PBE gives Mg8S7Se (space group P3m1) (under uniaxial strain of +1% in the [1-100] direction) a computed smallest direct gap of 2.575 eV.

HSE06@PBE gives a sheet of TlGaTe2 a computed smallest direct gap of 1.311 eV.

HSE03 gives Sc2InN3 (space group I4/mmm) ((001)-plane biaxial strain: -1.5%) a computed smallest direct gap of 1.409 eV.

RPBE predicts that Na2LiS3 (space group Amm2) (+2% biaxial strain in the (001) plane, other dimensions held) has a computed smallest direct gap of 1.631 eV.